Mo4Co2NiAg (Pmm2) by r2SCAN+rVV10 (remark: doubtful: it includes the strain energy of another functional's geometry) -> formation energy from the elements 0.3 eV per atom
Ag2CdSiS4 (I-42m) by PET-MAD-S 1.6 (machine-learned potential) -> formation energy from the elements -0.6 eV per atom
Cr4MgGa (P4/nmm) by PBEsol+DMFT (remark: not the ground state) -> calculated band gap 0.0 eV
LaCu4Sn2 (I4/mcm) by r²SCAN -> D(E) averaged from about 0.4 eV below to about 0.4 eV above E_F 0.275 states/eV per atom, VRH shear modulus G 38.79 GPa, VRH-averaged elastic modulus E 102.9 GPa, c11 158.1 GPa, c12 65.75 GPa, c13 56.06 GPa